First-principles data

Within r2SCAN+rVV10, Ag (111) [Fm-3m] on top of Sr (0001) [P63/mmc] is found to have a work of separation of 1.64 J/m^2, a minimum distance across the interface d_min of 2.96 angstrom and a work function difference (Ag minus Sr) of 1.71 eV.
Within r2SCAN+rVV10, Zr2Si (101) [I4/mcm] on top of GaP (110) [F-43m] is found to have a minimum distance across the interface d_min of 2.46 angstrom and a dipole potential step across the interface of -1.17 eV.
Within r2SCAN+rVV10, BaTiO3 (11-20) [R3m] on top of LaFeO3 (100) [Pnma] is found to have a work of separation of 2.88 J/m^2, a minimum distance across the interface d_min of 1.93 angstrom and a dipole potential step across the interface of -0.287 eV.
Within r2SCAN+rVV10, KO (110) [Cmce] on top of HfO2 (101) [P42/nmc] is found to have a work of separation of 0.909 J/m^2, a minimum distance across the interface d_min of 2.06 angstrom and a dipole potential step across the interface of -2.70 eV.
a CaI2/GeSe heterobilayer was studied in HSE06 with r2SCAN's spin-orbit shift, where its calculated energy gap of GeSe equals 1.82 eV and its calculated energy gap of CaI2 equals 4.65 eV.
Pm-3m CoAl(110) on Fm-3m Al(110) was studied in r2SCAN+rVV10, where its work of separation equals 3.69 J/m^2, its minimum distance across the interface d_min equals 2.41 angstrom and its work function difference (CoAl minus Al) equals 0.831 eV.
In0.25Ga0.75N/Al0.125Ga0.875N on Cd0.0625Zn0.9375O(0001) was studied in HSE06 + SOC, where its conduction band discontinuity ΔEc (positive if higher in Al0.125Ga0.875N) equals 0.669 eV, its calculated energy gap of In0.25Ga0.75N equals 2.28 eV and its calculated energy gap of Al0.125Ga0.875N equals 3.13 eV.
P63/mmc ScTe(10-10) on P-3m1 CaZn2P2(0001) was studied in r2SCAN+rVV10, where its minimum distance across the interface d_min equals 2.70 angstrom and its dipole potential step across the interface equals -0.233 eV.